DFT results

Q: What does TASK give for GeO$_5$PbTi (space group C2/c, #15) (at 16 GPa)?
A: The computed bandgap energy is 2.38 eV.